DFT results

Task: estimate the PBEsol result for Hg₂Sn₂AsSb₃ [Amm2].
Answer: mass per unit volume 6.801 g/cm^3, mean nearest-neighbor separation 2.711 Å, length of lattice vector a 9.111 Å, b 9.067 Å and lattice parameter c 12.76 Å

Task: estimate the r2SCAN result for GaB₃NPAs₂ [Cm].
Answer: mass per unit volume 4.854 g/cm^3, mean nearest-neighbor separation 1.835 Å, length of lattice vector a 6.655 Å, b 6.622 Å, lattice parameter c 5.629 Å and angle between the a and c axes of the conventional cell 125.0 deg

Q: What does r2SCAN give for LiGaMn₂O₆ [R3] (collinear AFM, moments changing sign from one (0001) plane to the next)?
A: The mass per unit volume is 5.160 g/cm^3 and the mean nearest-neighbor separation is 1.880 Å.

Q: What does r2SCAN give for PtIn₂SnO₆ [R3]?
A: The mass per unit volume is 8.314 g/cm^3, the mean nearest-neighbor separation is 2.121 Å, the length of lattice vector a is 5.506 Å, the lattice parameter c is 14.60 Å and the average nearest-neighbor distance at the 6-coordinate Pt site is 2.205 Å.